Computed values

Compound, Space group, System, Method, Remark, Result
gas-phase reaction HN(CH3)2 + Si(OH)3(Si(OH)3) → SiH(OH)3 + Si(OH)3(N(CH3)2), -, "second reactant: a molecular model of an oxygen vacancy, which is an Si-Si bond; surface modeled: silica", transition-state theory with Eckart tunneling on PBE0-D3(BJ)//ωB97X-D3(BJ), not checked against measurements, "log10 of the rate constant in cm³ molecule⁻¹ s⁻¹ (100 °C, high-pressure limit) -24.1; log10 of the rate constant in cm³ molecule⁻¹ s⁻¹ (200 °C, high-pressure limit) -22.4; log10 of the rate constant in cm³ molecule⁻¹ s⁻¹ (300 °C, high-pressure limit) -21.2; log10 of the rate constant in cm³ molecule⁻¹ s⁻¹ (400 °C, high-pressure limit) -20.4"
the reaction Ru(acac)3* → Ru(acac)2* + acac* on Ru/Si-terminated CsCl-type RuSi(110), -, acac: acetylacetonate, r²SCAN+rVV10//rev-vdW-DF2, this method puts whole depositions too far uphill, reaction energy (each species adsorbed separately) -1.52 eV
a-SiO2 with an OH site density of 4.1 sites/nm², -, "reaction O-[C4H12NSi]* + MoOF4 → O-MoOF3* + [C4H12NSi]F at a full inhibitor layer of bis(dimethylamino)dimethylsilane (bound by SiMe2(NMe2)2 + H* → SiC4H12N* + C2H7N; 2.1 per nm²), less one molecule per cell,, in-plane cell area 1.45 nm²", r²SCAN+rVV10, an unconfirmed saddle; one patch of a glass that a learned potential made; the reference layer relaxed to a lower form; the slab has a lower form, reacting Si-F distance at the transition state 1.95 Å; reacting Mo-O distance at the transition state 2.01 Å; reacting Si-O distance at the transition state 2.09 Å; reacting Mo-F distance at the transition state 2.07 Å
"antipolar Pbca phase of Hf0.5Zr0.5O2 with Gd and Ta substituted on 3.12% and 3.12% of the cation sites, respectively", -, "fully relaxed, single Hf15Zr15GdTaO64 SQS", HSE06 on r²SCAN+rVV10 geometries, not checked against measurements, energy relative to the polar Pca21 phase -10.4 meV per formula unit
gas-phase ion-pair formation e⁻ + BMe(NMe2) → B(NMe2)⁺ + CH3⁻ + e⁻, -, -, r²SCAN-D4//ωB97X-D3(BJ), not checked against measurements, thermochemical threshold energy at 0 K 11.24 eV
"O interstitial defect in amorphous InGaZnO4, cooling rate = 3 K/ps", -, "at a site where it rests at charge 0 as a peroxide ion, with O bonded to In at 2.19 Å, In at 2.22 Å, Zn at 2.26 Å, and O bonded to Ga at 2.10 Å, Zn at 2.11 Å", HISS, "a learned potential made the glass; not checked against measurements, and a related check on crystals missed; a single hole may be bound too weakly; one site in one model", transition level below conduction band (0/-1) 1.28 eV; transition level below conduction band (-1/-2) 1.98 eV; transition level above valence band (0/-1) 2.38 eV; transition level above valence band (-1/-2) 1.68 eV
the gas-phase protolysis Mo(CH2CHCH2)Cp(CO)2 + HCl → MoCpCl(CO)2 + CH3CHCH2, -, -, ωB97M-V//ωB97X-D3(BJ), this method missed its lab check on transition metals' reaction enthalpies, reaction enthalpy at 298 K 14.5 kJ/mol; Gibbs energy of reaction at 100 °C and 1 bar -7.1 kJ/mol; Gibbs energy of reaction at 200 °C and 1 bar -12.5 kJ/mol; Gibbs energy of reaction at 300 °C and 1 bar -17.8 kJ/mol; Gibbs energy of reaction at 400 °C and 1 bar -22.8 kJ/mol
amorphous In-Ga-Zn oxide (In:Ga:Zn = 5:1:6), -, "O atom (bonded to 3 In at 2.14 to 2.21 Å), defect-free, quenched sample 2", HSE06 on r²SCAN geometries, such values missed their lab check; a learned potential made the glass, quadrupole coupling C_Q of ¹⁷O -1.32 MHz
an O vacancy with added N near the interface of amorphous HfO2 on amorphous InGa3Zn2O8, -, 2.0 Å into the amorphous HfO2 from interface 1, HISS, one site in one model; one charge is only metastable; includes a wider rearrangement of the stack; the same calculation in HSE06 missed its lab check, transition level above valence band of amorphous InGa3Zn2O8 (+3/+2) 3.85 eV; transition level above valence band of amorphous InGa3Zn2O8 (+1/0) 3.82 eV
"TaN(100) (cubic, clean, distorted)", -, "surface Ta atom (bonded to 5 N, and to N of the adsorbate; 0.5 Å below the adsorbate-free surface's top heavy atom) beside reacted SiMe3(NHSiMe3) (split into C3H10NSi (on Ta) and C3H9Si (on Ta)), 0.65 nm⁻² coverage", r²SCAN+rVV10, "the thin slab distorts; the surface is metastable, as it has a lower form; other products may be lower", shortest bond length Ta-N 2.18 Å; longest bond length Ta-N 2.34 Å; bond length Ta-N (to the adsorbate) 2.02 Å
amorphous In-Ga-Zn oxide (In:Ga:Zn = 1:4:1), -, "Ga atom (bonded to 5 O; 3.67 Å from the defect) at interstitial H (charge -1; as a hydroxyl; nearest metals Ga at 2.4 Å, Ga at 2.5 Å, Ga at 2.9 Å, In at 3.1 Å and Ga at 3.3 Å)", r²SCAN, "such values missed their lab check; a learned potential made the glass; metals trap two of the electrons, and in HSE06 such forms are almost never as stable as charge +1", quadrupole coupling C_Q of ⁷¹Ga 14.6 MHz; field-gradient asymmetry η 0.27
zinc-blende SiC, -, "Ni_Si defect, [defect] = 1×10²⁰ cm⁻³, q = +2, ignoring scattering from mobile carriers", r²SCAN + T-matrix and Boltzmann transport, this method missed its lab check on dopants that give free carriers; the defect's scattering is probably a little low, mean phonon-defect scattering rate (2 THz) 0.25 ns⁻¹; mean phonon-defect scattering rate (3 THz) 1.4 ns⁻¹; mean phonon-defect scattering rate (4 THz) 6.0 ns⁻¹; mean phonon-defect scattering rate (6 THz) 220 ns⁻¹; mean phonon-defect scattering rate (8 THz) 100 ns⁻¹; mean phonon-defect scattering rate (12 THz) 91 ns⁻¹
cubic Si, "Fd-3m, #227", "substitutional Ge on the Si site at the Lomer dislocation core, Burgers vector 1/2⟨110⟩, line along ⟨110⟩, glide plane (001), core structure: 5/7 ring, one defect per 15.4 Å of line", dielectric-dependent r²SCAN hybrid on r²SCAN geometries, the same calculation in r2SCAN missed its lab check; the crystal between the cell's cores is strongly sheared, "binding energy to the dislocation (positive if they attract, charge 0) 0.20 eV"
one Se atom on free-standing monolayer h-BN with a single B vacancy, -, where it lands, HSE06-D3(BJ) on r²SCAN+rVV10 geometries, -, net spin moment 1 μB; calculated gap between the filled and empty levels at Γ (in a periodic sheet of 71 atoms) 2.20 eV
gas-phase reaction AlMe2(nPr) → AlMe2 + nPr, -, -, PBE0-D3(BJ), not checked against measurements, bond dissociation enthalpy at 298 K 308.7 kJ/mol; reaction entropy at 298 K and 1 bar 174 J/(mol K)
"aqueous conversion of [BiCl(OH)(H2O)4]⁺ (pentagonal pyramidal, singlet) to [BiCl(OH)(H2O)3]⁺ (square pyramidal, singlet)", -, water in the balanced reaction taken as liquid, PBE0-D3(BJ)/SMD//B3LYP-D4 with no outer waters, not checked against measurements, standard Gibbs energy change at 25 °C -10.6 kJ/mol